Calculated properties

[DFT-r2SCAN] tetragonal V2Pt9Al in P4/mmm, No. 123: nearest neighbours (V–Pt) = 2.72 Å, nearest neighbours (Pt–Al) = 2.75 Å, nearest neighbours (Pt–Pt) = 2.75 Å
[DFT-HSE06] triclinic C2H9CoNO7P2 in P-1, No. 2: calculated band gap = 4.98 eV
[r2SCAN+rVV10] 1T-titanium(IV) selenide: states at the Fermi level per eV per atom of its element (Ti 3d) = 0.35, states at the Fermi level per eV per atom of its element (Se 4p) = 0.084
[DFT-r2SCAN] monoclinic Cu2Cr3NbS8 in C2, No. 5: band centre from the Fermi level (filled shells, S 3p) = -3.78 eV
[r2SCAN+rVV10] Ba7InSb2O2 in I4/mmm: net moment = 0.00 μB per atom
[DFT-r2SCAN] FrMgGaF6 in Imma: nearest neighbours (Ga–F) = 1.87 Å, nearest neighbours (Mg–F) = 1.95 Å, nearest neighbours (Fr–F) = 3.09 Å
[DFT-r2SCAN] tetragonal LaMg9Al2 in I41/amd, No. 141: volume = 23.1 Å³ per atom
[r2SCAN+rVV10] monoclinic C11H14O4 in P21, No. 4: volume = 8.1 Å³ per atom
[DFT-r2SCAN] monoclinic KHgPdF6 in C2, No. 5: mean spins with what they induce (Pd) = 1 μB
[DFT-r2SCAN] Ti3Pd3GeSi2 in P-62m: mean Bader basin volume (Ti) = 10.5 Å³, mean Bader basin volume (Pd) = 18.6 Å³, mean Bader basin volume (Ge) = 15.3 Å³, mean Bader basin volume (Si) = 16.6 Å³
[DFT-r2SCAN] hexagonal Ba3LaAu2Ga6 in P6/mmm, No. 191: wavelength (dip in reflectance) = 420 nm, reflectance (dip in reflectance) = 30 %
[DFT-r2SCAN] orthorhombic HfRhGa2 in Cmcm, No. 63: states at the Fermi level = 0.39 per eV per atom